crystal	space group	functional	remark	mean distance between the germanium site and the 4 closest atoms [Å]
ordered Ge0.5Si0.5O2	C2, No. 5	DFT-PBEsol	-	1.738
GeSi3O8	C2	DFT-PBEsol	doubtful	1.760